DFT results

r2SCAN+rVV10 gives tetragonal HfLa4As5 in I4 a formation energy per atom of -1.64 eV per atom. DFT-r2SCAN predicts that cubic Mn9S8 in Fm-3m has a formation energy per atom of -0.92 eV per atom. DFT-r2SCAN predicts that monoclinic Fe3V4Y2C3 in C2/c has a formation energy per atom of -0.35 eV per atom. DFT-r2SCAN predicts that rhombohedral Au4CuMg2La in R-3m has a formation energy per atom of -0.56 eV per atom. r2SCAN+rVV10 gives rhombohedral CdNaBr3 in R-3 a formation energy per atom of -1.32 eV per atom. DFT-r2SCAN gives monoclinic SbP4O12 in P2_1 a formation energy per atom of -2.02 eV per atom. r2SCAN+rVV10 predicts that triclinic C14H10Hg2S2 in P-1 has a formation energy per atom of 0.25 eV per atom. DFT-r2SCAN predicts that monoclinic Ag2AsS2 in C2/m has a formation energy per atom of -0.10 eV per atom. r2SCAN+U predicts that PuTaO6 in C2/m has a formation energy per atom of -2.52 eV per atom. DFT-r2SCAN predicts that tetragonal Ru3CoCa2Ge4 in P-4m2 has a formation energy per atom of -0.50 eV per atom. DFT-r2SCAN predicts that tetragonal Cu2TmGe2 in I4/mmm has a formation energy per atom of -0.52 eV per atom. DFT-r2SCAN gives trigonal In2Zn2MgSr in P-3m1 a formation energy per atom of -0.30 eV per atom. DFT-r2SCAN predicts that tetragonal Zn3Au4Pd in I4/mmm has a formation energy per atom of -0.25 eV per atom. r2SCAN+U predicts that rhombohedral Ni2BiTbO6 in R3 has a formation energy per atom of -1.85 eV per atom. r2SCAN+rVV10 predicts that Cs4InSbCl12 in P4/mmm has a formation energy per atom of -1.79 eV per atom. r2SCAN+rVV10 predicts that triclinic C17H12ClNO in P-1 has a formation energy per atom of -0.08 eV per atom.